Calculated properties

TiLaGe (P4/nmm) was studied in PBEsol+SOC, where its near-Fermi-level density of states (DOS, window half-width ≈ 0.2 eV) equals 1.266 states/eV per atom, its maximum spin magnetic moment on a single atom equals 0.112 μB and its highest atom-resolved orbital moment m_L in absolute value equals 0.002 μB. The (110) surface of Mn2CoSb (F-43m) (4.2 Å film) was studied in HSE06, where its near-Fermi-level density of states (DOS, window half-width ≈ 0.2 eV) equals 0.260 states/eV per atom, its spin polarization ratio near the Fermi energy equals -12.99 % and its maximum spin magnetic moment on a single atom equals 4.120 μB.